Formula, Space group, Case, Method, Remark, γ_surf [J m-2]
Ga5PSb4, #44, "(100) surface plane, 6.3 Å slab", r²SCAN, -, 0.61
Al4Pd5Mg, #123, "(110) surface plane, 8.6 Å slab", rev-vdW-DF2, doubtful: it includes the strain energy of another functional's geometry, 1.39
MoHfN, #129, "(110) surface plane, 9.0 Å slab", optB88-vdW, doubtful: it includes the strain energy of another functional's geometry, 2.35
Rb2PdSSe, Imm2, "(100) surface, 5.6 Å film", mBEEF, doubtful: it includes the strain energy of another functional's geometry, 0.67